Calculated properties

Task: estimate the r2SCAN+rVV10 result for LiMgMnIn14As16 (Fmm2, #42).
Answer: mean atomic volume 27.1 Å^3/atom